DFT results

Q: What does r²SCAN give for an O atom (bonded to 3 Ga; 3.91 Å from the defect) at an O vacancy (charge +2; the missing O was bonded to 1 Ga and 3 Zn; nearest metals Ga at 2.2 Å, Zn at 2.7 Å, Zn at 2.8 Å, Zn at 2.8 Å and Zn at 3.1 Å) in amorphous Ga-Zn oxide (Ga:Zn = 1:1) (remark: such values missed their lab check; a learned potential made the glass; includes a lasting rearrangement of the glass)?
A: The quadrupole coupling C_Q of ¹⁷O is 5.24 MHz and the field-gradient asymmetry η is 0.09.

Q: What does HSE06 on r2SCAN geometries give for an O atom (bonded to 4 In; 3.18 Å from the defect) at interstitial H (charge -1; as a hydroxyl; nearest metals Zn at 2.6 Å, In at 2.8 Å, Ga at 2.8 Å, In at 2.8 Å and Zn at 2.9 Å) in amorphous In-Ga-Zn oxide (In:Ga:Zn = 3:1:2) (remark: such values missed their lab check; a learned potential made the glass; it may ionize in a larger cell; metals trap two of the electrons, and in HSE06 such forms are almost never as stable as charge +1)?
A: The quadrupole coupling C_Q of ¹⁷O is 3.66 MHz.